Computed values

## orthorhombic Ba<sub>2</sub>ScNbO<sub>6</sub> (Amm2)
MACE-MPA-0 (machine-learned potential) results
formation energy: -3.17 eV/atom

## orthorhombic SbTe<sub>2</sub>I (Pmma)
PET-MAD-S 1.6 (machine-learned potential) results
formation energy: -0.21 eV/atom

## cubic CuCl<sub>2</sub> (Fm-3m)
PBEsol+D3(BJ) results
formation energy: -0.16 eV/atom
lab value: CuCl2 (C2/m): formation enthalpy -218 kJ/mol (298 K)

## hexagonal Hf<sub>6</sub>AlBSb (P-6)
GGA-PBE results
formation energy: -0.44 eV/atom

## rhombohedral Na<sub>2</sub>TaAsO<sub>6</sub> (R-3)
DFT-LDA results
remark: doubtful: it includes the strain energy of another functional's geometry
formation energy: -2.41 eV/atom

## tetragonal Al<sub>3</sub>Ta<sub>2</sub>N<sub>3</sub>O<sub>4</sub> (I-4m2)
GGA-PBE results
remark: doubtful: it includes the strain energy of another functional's geometry
formation energy: -1.44 eV/atom

## rhombohedral GaAl<sub>2</sub>B<sub>2</sub>N<sub>5</sub> (R3m), R3m ordering, 12% unlike pairs
GGA-PBEsol results
formation energy: -0.89 eV/atom

## monoclinic GaAl<sub>5</sub>Sb<sub>6</sub> (Pm)
PBE+D3(BJ) results
remark: doubtful: it includes the strain energy of another functional's geometry
formation energy: -0.09 eV/atom

## trigonal CdZnO<sub>2</sub> (P3m1)
GGA-PBEsol results
remark: doubtful: it includes the strain energy of another functional's geometry
formation energy: -1.18 eV/atom

## VAl2 (I4/mmm)
SevenNet-0 (machine-learned potential) results
remark: not the ground state; doubtful: it relaxed to a cell whose proportions differ from the given one's by over 8%
formation energy: -0.21 eV/atom

## trigonal ScAl<sub>3</sub>B<sub>2</sub>N<sub>6</sub> (P3m1)
rev-vdW-DF2 results
formation energy: -1.13 eV/atom

## tetragonal HfO<sub>2</sub> (P4<sub>2</sub>/nmc)
SevenNet-0+D3(BJ) (machine-learned potential) results
formation energy: -3.61 eV/atom
lab value: HfO2 (phase not stated): formation enthalpy -271 kcal/mol, or -3.92 eV/atom (298 K)

## hexagonal CdIn<sub>2</sub>SnO<sub>6</sub> (P-6m2)
GGA-PBEsol results
remark: doubtful: it includes the strain energy of another functional's geometry
formation energy: -1.35 eV/atom

## rhombohedral Co<sub>2</sub>Ni<sub>2</sub>Cu (R-3m)
GGA-PBEsol results
formation energy: 0.05 eV/atom

## cubic PbBi (Pm-3m)
WC results
remark: doubtful: it includes the strain energy of another functional's geometry
formation energy: 0.05 eV/atom

## trigonal Ti<sub>3</sub>Ta<sub>3</sub>Al<sub>2</sub>C<sub>4</sub> (P-3m1)
MACE-MPA-0 (machine-learned potential) results
formation energy: -0.72 eV/atom